{"compound": "zinc-blende ZnS", "space_group": "No. 216", "system": "Cr at the Zn position (Cr_{Zn}), net spin 3 μB at charge +1 and 4 μB at charge 0", "method": "hybrid DFT (HSE06)", "remark": "such energies were too low in their lab check", "vertical transition energy for radiative electron capture, initial charge state +1 [eV]": 2.04, "vertical photoionisation energy for electron release from charge state 0 [eV]": 2.97, "vertical emission energy for recombination of a valence band hole with the defect in charge state 0 [eV]": 0.41, "vertical absorption energy for exciting a valence band electron to the defect at charge +1 [eV]": 1.34}
{"compound": "baddeleyite (zirconia)", "system": "C at the O position (C_{O}), on the O site with 3 Zr neighbours at a mean 2.09 Å, net spin 2 μB at charge +2 and 1 μB at charge +1, in a metastable form at charge +2", "method": "HISS", "remark": "one charge is never the lowest (negative U); such values missed their lab check", "vertical transition energy for radiative electron capture, initial charge state +2 [eV]": 1.70, "vertical photoionisation energy for electron release from charge state +1 [eV]": 3.81}
{"compound": "BN (boron nitride)", "space_group": "No. 216", "system": "Cr at the B position (Cr_{B}), net spin 2 μB at charge +1 and 3 μB at charge 0", "method": "hybrid DFT (HSE06)", "remark": "such energies were too low in their lab check", "vertical transition energy for radiative electron capture, initial charge state +1 [eV]": 2.36, "vertical photoionisation energy for electron release from charge state 0 [eV]": 3.65, "vertical emission energy for recombination of a valence band hole with the defect in charge state 0 [eV]": 2.14, "vertical absorption energy for exciting a valence band electron to the defect at charge +1 [eV]": 3.43}
{"compound": "zinc-blende ZnTe", "system": "Sn at the Zn position (Sn_{Zn}), net spin 1 μB at charge +1 and 0 μB at charge 0", "method": "HISS", "remark": "such values missed their lab check", "vertical transition energy for radiative electron capture, initial charge state +1 [eV]": 1.09, "vertical photoionisation energy for electron release from charge state 0 [eV]": 1.68, "vertical emission energy for recombination of a valence band hole with the defect in charge state 0 [eV]": 0.95, "vertical absorption energy for exciting a valence band electron to the defect at charge +1 [eV]": 1.54}
{"compound": "diamond cubic Si", "space_group": "Fd-3m", "system": "Zn on Si's site next to interstitial F, net spin 1 μB at charge 0 and 0 μB at charge -1", "method": "hybrid DFT (HSE06)", "remark": "such energies were too low in their lab check", "vertical transition energy for radiative electron capture, initial charge state 0 [eV]": 0.50, "vertical photoionisation energy for electron release from charge state -1 [eV]": 0.85, "vertical emission energy for recombination of a valence band hole with the defect in charge state -1 [eV]": 0.29, "vertical absorption energy for exciting a valence band electron to the defect at charge 0 [eV]": 0.64}
{"compound": "theta-Al2O3", "space_group": "C2/m", "system": "N on O's site, on the O site with 3 Al neighbours at a mean 1.83 Å, net spin 1 μB at charge +2 and 0 μB at charge +1, in a metastable form at charge +1", "method": "HISS", "remark": "such values missed their lab check", "vertical transition energy for radiative electron capture, initial charge state +2 [eV]": 3.59, "vertical photoionisation energy for electron release from charge state +1 [eV]": 7.67, "vertical emission energy for recombination of a valence band hole with the defect in charge state +1 [eV]": 0.17, "vertical absorption energy for exciting a valence band electron to the defect at charge +2 [eV]": 4.24}
{"compound": "Si2N2O (disilicon dinitride oxide)", "space_group": "No. 36", "system": "Cu at the Si position (Cu_{Si}), net spin 2 μB at charge -1 and 1 μB at charge -2", "method": "hybrid DFT (HSE06)", "remark": "such energies were too low in their lab check", "vertical transition energy for radiative electron capture, initial charge state -1 [eV]": 3.30, "vertical photoionisation energy for electron release from charge state -2 [eV]": 4.70, "vertical emission energy for recombination of a valence band hole with the defect in charge state -2 [eV]": 1.90, "vertical absorption energy for exciting a valence band electron to the defect at charge -1 [eV]": 3.30}
{"compound": "monoclinic HfO2", "space_group": "P21/c", "system": "Ti on Hf's site next to interstitial Li, net spin 1 μB at charge 0 and 2 μB at charge -1", "method": "DD-r²SCAN", "remark": "such values missed their lab check", "vertical transition energy for radiative electron capture, initial charge state 0 [eV]": 0.37, "vertical photoionisation energy for electron release from charge state -1 [eV]": 2.30}